Calculations on a complex of a silicon-site vacancy and an oxygen interstitial defect in 4H-silicon carbide in #186 (4H polytype, charge -1, spin 1/2, on the hexagonal site of Si, about Cs symmetry, nucleus: C with 3 Si at 1.82 to 1.84 Å, with the most spin) with hybrid DFT (HSE06) yield an A(¹³C) principal value (smallest in magnitude) of 59.8 MHz, an intermediate-magnitude principal value of the ¹³C hyperfine tensor of 59.8 MHz, a largest-magnitude principal value of the ¹³C hyperfine tensor of 244 MHz and a core spin-polarisation contribution to the ¹³C Fermi contact term of -70.8 MHz.